Computed values

tetragonal ordered Mg0.25Cd0.75Te (I-42m), neutral O interstitial, 40-atom cell, μi = μi(pure element) by r²SCAN+D4 => E_form -0.86 eV
monoclinic Sn2Au3Yb2 (C2/m), neutral missing Sn atom (13-fold site), 42-atom cell, μi = μi(pure element) by SOGGA (remark: doubtful: it includes the strain energy of another functional's geometry) => E_form 2.06 eV
rhombohedral AlGa3P3Sb (R3m), neutral missing P atom (next to 4 Ga), 32-atom cell, μi = μi(pure element) by SevenNet-l3i5 (machine-learned potential) => E_form 1.73 eV
trigonal La2CaTe3 (P-3m1), neutral La self-interstitial, 24-atom cell, μi = μi(pure element) by r²SCAN => E_form 3.11 eV
tetragonal Sr5Si2As (I4/mcm), neutral missing Si atom, 32-atom cell, μi = μi(pure element) by r²SCAN+SOC (remark: doubtful: it includes the strain energy of another functional's geometry) => E_form 2.29 eV
tetragonal AlAuNb (I4mm), neutral missing Au atom, 27-atom cell, μi = μi(pure element) by PBEsol => E_form 1.31 eV
Mo2SSe2Te (P-6m2), neutral S vacancy, 36-atom cell, from the pure elements by LDA (remark: doubtful: it includes the strain energy of another functional's geometry) => E_form 3.87 eV
hexagonal Pb3NiY5 (P6_3/mcm), neutral Y-on-Ni antisite, 36-atom cell, μi = μi(pure element) by PET-OMat-S (machine-learned potential) => E_form 1.63 eV
cubic CoRb3H6 (Fm-3m), neutral missing Co atom, 40-atom cell, μi = μi(pure element) by LDA (remark: doubtful: it includes the strain energy of another functional's geometry) => E_form 3.71 eV
hexagonal CrLa3BeS7 (P6_3), neutral O interstitial, 24-atom cell, μi = μi(pure element) by PBEsol (remark: not the ground state) => E_form -1.26 eV
Cd2SeTe (Pm), neutral Cu interstitial, 24-atom cell, from the pure elements by r²SCAN => E_form 1.85 eV
tetragonal RhMoZr2 (P4/mmm), neutral Zr-on-Rh antisite, 32-atom cell, μi = μi(pure element) by r²SCAN+D3(BJ)-ATM+SOC (remark: doubtful: it includes the strain energy of another functional's geometry) => E_form 2.21 eV
tetragonal Sc4Y2Ge3O2 (I4/mmm), neutral H interstitial, 33-atom cell, μi = μi(pure element) by GAM (remark: doubtful: it includes the strain energy of another functional's geometry) => E_form -0.19 eV
monoclinic Ni4Ti3Si4 (C2/m), neutral Ti-on-Ni antisite, 33-atom cell, μi = μi(pure element) by PET-OMat-S (machine-learned potential) => E_form 1.73 eV
tetragonal Ga2ZnCu9 (P4/mmm), neutral H interstitial, 48-atom cell, μi = μi(pure element) by PBEsol => E_form 0.38 eV
monoclinic CuAu4Pd3 (C2/m), neutral missing Pd atom (next to 8 Au and 4 Pd), 32-atom cell, μi = μi(pure element) by vdW-DF-cx (remark: doubtful: it includes the strain energy of another functional's geometry) => E_form 1.52 eV
orthorhombic ordered Hf0.25Zr0.75O2 (C222), neutral Hf self-interstitial, 36-atom cell, μi = μi(pure element) by HSE06 (remark: doubtful: a label or description may not fit the structure that was computed) => E_form 4.37 eV
monoclinic Ga4In4Se7Te (Pm), neutral O interstitial, 32-atom cell, μi = μi(pure element) by rVV10 => E_form -2.17 eV
YSc7 (Fm-3m), neutral Sc vacancy (next to 10 Sc and 2 Y), 32-atom cell, Y-rich by HSE06 (remark: doubtful: it includes the strain energy of another functional's geometry) => E_form 1.87 eV
orthorhombic Mo3WS6Se2 (Imm2), neutral H interstitial, 24-atom cell, μi = μi(pure element) by LDA (remark: doubtful: it includes the strain energy of another functional's geometry) => E_form 0.84 eV
triclinic Ga4In3Sb7 (P1), neutral missing Ga atom (site 1 of 4), 28-atom cell, μi = μi(pure element) by HSE06 (remark: doubtful: it includes the strain energy of another functional's geometry) => E_form 2.85 eV
orthorhombic Zn3CdSe2Te2 (Pmm2), neutral missing Cd atom, 32-atom cell, μi = μi(pure element) by HSE06 (remark: doubtful: it includes the strain energy of another functional's geometry) => E_form 2.66 eV
trigonal Pt5S4Se3Te3 (P3m1), neutral Te-on-S antisite (site 3 of 4), 45-atom cell, μi = μi(pure element) by r²SCAN+D3(BJ) => E_form -0.14 eV
trigonal Sb2Se (P-3m1), neutral Sb-on-Se antisite (6-fold site), 36-atom supercell, Sb-rich conditions by optB88-vdW (remark: doubtful: it includes the strain energy of another functional's geometry) => E_form 0.65 eV